| Crystal | Space group | Case | Theory | Remark | Result |
|---|---|---|---|---|---|
| 1T-tin diselenide | - | ultrathin sheet, 3L | HSE06@PBE | - | ionization energy 6.33 eV |
| Ge5SiP6 | - | sheet | PW91 | - | ionization energy 5.68 eV |
| BaSr₂Zr₃O₉ | P3̄m1 | - | rigid-ion Morse (force field) | doubtful: the cell and its end members may not have kept one structure | mixing energy relative to BaZrO₃ and SrZrO₃ in the Pm3̄m structure 0.389 meV per atom |
| MoReS₄ | Cc | ultrathin sheet, 1 monolayer | r2SCAN+D3(BJ) | - | avg. NN distance rNN 2.377 Å; z_max − z_min of the atomic positions 3.235 Å; unit-cell edge length a 5.452 Å; b lattice parameter 6.380 Å |
| Hf₃Ta₂C₅ | Immm | - | PBEsol | - | unit-cell edge length a 3.204 Å; b lattice parameter 4.547 Å; cell parameter along the c axis 16.08 Å |
| Si₅C₃SnGe | Cm | - | MACE-MPA-0 (machine-learned potential) | doubtful: the cell and its end members may not have kept one structure | mixing energy relative to Si₅C₃Ge₂ and Si₅C₃Sn₂ in the Cm structure 18.39 meV per atom |
| Na4TlCl4Br | R-3m | - | PBEsol | - | minimum optical phonon frequency ω_min at the Γ point (imaginary modes negative) 32.76 1/cm; orientationally averaged electronic relative permittivity εr,∞ 3.064; long-wavelength refractive index n∞ averaged over polarisation directions 1.750; signed birefringence (nε − nω) -0.017 |
| Sc₃InAl₂N₆ | P4mm | neutral Al antisite on the In site, 48-atom simulation cell, with respect to the elemental phases | LDA | doubtful: it includes the strain energy of another functional's geometry | E_f -2.82 eV |
| δ-WN | P-6m2 | (11-20) surface, 8.6 Å film | PBE | - | surface energy 1.64 J m⁻² |
| Bi₂InSbTe₆ | Cm | - | rSCAN | doubtful: the gap is so narrow that the bands may be crossed or inverted | calculated minimum direct energy gap 0.566 eV |
| SnSi2 | I-4m2 | (100) surface, 8.2 Å film, hydrogen-capped | LDA | - | ionization energy 4.60 eV |
| Al4SbAs3 | P-43m | - | r2SCAN | - | compression modulus 70 GPa |